DFT results

Within transition-state theory on rev-vdW-DF2//r2SCAN+rVV10, the reaction FC6H4NH2* → FC6H4NH2 at a full inhibitor layer of FC6H4NH2 (bound by FC6H4NH2 + OH* → C6H5NF* + H2O; 3.3 per nm²) on amorphous HfO2 film surface with an areal OH density of 6.7/nm² (1.19 nm² cell) (remark: r2SCAN+rVV10 missed its lab check on layers' densities and losses; one patch of a glass that a learned potential made; the saddle may be that of another motion) is found to have a Arrhenius activation energy of the forward reaction (250 °C) of 0.34 eV, a log10 of the rate constant of the forward reaction in s⁻¹ (250 °C) of 10.0 and a log10 of the reverse rate constant in s⁻¹ (250 °C) of 9.6.
Within transition-state theory on ωB97M-V//r2SCAN+rVV10, the reaction [C2H6N]* + Ru(tmm)(CO)3 → [C2H6N]Ru(tmm)(CO)2* + CO (Ru(tmm)(CO)3 = tricarbonyl(trimethylenemethane)ruthenium) at a full inhibitor layer of (dimethylamino)trimethylsilane (bound by SiMe3(NMe2) → SiC3H9* + C2H6N*; 0.7 per nm²) on dried a-SiO2 substrate with strained Si exposed at the surface and free OH at 1.4 groups/nm² (1.45 nm² cell, gas at 10 Pa) (remark: not checked against measurements; an unconfirmed saddle; one patch of a glass that a learned potential made; the slab has a lower form; with estimated vibrations) is found to have a log10 of the net rate per site in s⁻¹, ignoring competing reactions (150 °C) of -18.0, a log10 of the net rate per site in s⁻¹, ignoring competing reactions (250 °C) of -14.7 and a log10 of the net rate per site in s⁻¹, ignoring competing reactions (350 °C) of -12.5.
Within rev-vdW-DF2//r2SCAN+rVV10, the reaction [C6H5O3P]H* + Hf(NMe2)4 → [C6H5O3P]Hf(NMe2)3* + HNMe2 (Hf(NMe2)4 = tetrakis(dimethylamido)hafnium) at a full inhibitor layer of phenylphosphonic acid (bound by PhPO3H2 → PC6H6O3* + ½ H2; 2.0 per nm²) on bare W(110) slab (1.48 nm² cell) (remark: not checked against measurements; other bonds change too) is found to have a reaction energy (from the separated reactants to the adsorbed products) of -3.08 eV and a reaction energy (from the separated reactants to the separated products) of -2.87 eV.
The reaction MoCl5 → MoCl4* + Cl* at a full inhibitor layer of benzenethiol (bound by PhSH → C6H5S* + ½ H2; 2.8 per nm²) on bare TiN(100) (1.78 nm² cell) was studied in rev-vdW-DF2//r2SCAN+rVV10 (remark: not checked against measurements; a lower path may exist; the inhibitors move aside, over an unknown barrier; the top may be a constrained point on the way into the layer), where its transition-state energy (relative to the separated reactants) equals -0.53 eV and its shift of the transition-state energy by the inhibitor (inhibited less uninhibited surface, each at its best site) equals 4.30 eV.